At the HSE level, an O vacancy filled by one H in amorphous In-Ga-Zn oxide, In:Ga:Zn atomic ratio 5:1:3 (remark: a learned potential made the glass; not checked against measurements; in r2SCAN it would probably ionise first at some sites) shows a site-to-site standard deviation of the lowest H hopping barrier, metal-to-metal hops, q = +1 of 0.82 eV and a site-to-site standard deviation of the minimum single-hop barrier from metal-bound H to a hydroxyl, q = +1 of 0.28 eV.